Calculated properties

Task: estimate the PBEsol+SOC result for ScTiFe4 (space group F-43m) (remark: doubtful).
Answer: mean density of states in a window of roughly ±0.2 eV centred on E_F 0.758 states/eV per atom, highest spin magnetic moment among all atomic sites 1.912 Bohr magnetons and max. abs. orbital moment on a single atom 0.040 Bohr magnetons

Task: estimate the DFT-LDA result for cubic AlBa3O (space group Pm-3m, cubic) (keeping the Ba3InO lattice).
Answer: mean density of states in a window of roughly ±0.2 eV centred on E_F 0.948 states/eV per atom

Task: estimate the rev-vdW-DF2 result for orthorhombic MoNbGe2Si2 (space group Amm2, orthorhombic).
Answer: mean density of states in a window of roughly ±0.2 eV centred on E_F 0.311 states/eV per atom

Task: estimate the optPBE-vdW result for tetragonal ZrScN2 (space group P4/mmm, tetragonal).
Answer: mean density of states in a window of roughly ±0.2 eV centred on E_F 0.232 states/eV per atom and Fermi-surface average of v_F 8.413 10⁵ m/s